CsHf2O3(OH)3 (R3, no. 146) / DFT (r2SCAN) / formation energy: -2.5 eV/atom
CuSiSe2Br (Pmn21, no. 31) / r2SCAN+D4 (remark: or more) / highest hole effective mass in any crystal direction: 50 mₑ
RbGeH3 (R3m) / DFT (r2SCAN) / calculated smallest valence-to-conduction band separation at the same k-point: 3.27 eV
Pd6SbTe2 (I4mm) / DFT (r2SCAN) / bandwidth of hyperbolic dispersion: 0.00 eV / chroma in the L*a*b* color space: 11 / L* value: 81 / color coordinate a*: 0.00 / color coordinate b*: 11 / minimum plasma frequency over polarization directions: 1.58 eV